Simulation summary

Task: estimate the optB86b-vdW result for BaGa in R-3m.
Answer: formation energy from the elements -0.41 eV atom⁻¹

Q: What does HSE give for ScLa3S6 in Pnnm?
A: The formation energy from the elements is -2.38 eV atom⁻¹.

Task: estimate the r2SCAN+rVV10 result for K2CdGeTe4 in I-42m.
Answer: formation energy from the elements -0.73 eV atom⁻¹

Task: estimate the r²SCAN result for Pb2FeLa6 in Fm-3m.
Answer: formation energy from the elements -0.42 eV atom⁻¹

Q: What does r2SCAN+U give for V6Cd2Mg3Cu3PbO24 in P1?
A: The formation energy from the elements is -2.14 eV atom⁻¹.

Q: What does r²SCAN give for Sr3Fe2O5 in Immm?
A: The formation energy from the elements is -2.40 eV atom⁻¹.

Task: estimate the r²SCAN result for InY2N in P63/mmc.
Answer: formation energy from the elements -1.20 eV atom⁻¹

Task: estimate the r²SCAN result for RaCa2O3 in P-3m1.
Answer: formation energy from the elements -2.86 eV atom⁻¹

Task: estimate the r²SCAN result for Co3Fe3Si2 in R3m.
Answer: formation energy from the elements -0.38 eV atom⁻¹

Task: estimate the r²SCAN result for AlRh3Y2 in R-3m.
Answer: formation energy from the elements -0.95 eV atom⁻¹

Q: What does HSE give for AlTaO4 in Pbcn?
A: The formation energy from the elements is -3.04 eV atom⁻¹.

Task: estimate the r²SCAN result for MgPdF6 in Fm-3m.
Answer: formation energy from the elements -2.31 eV atom⁻¹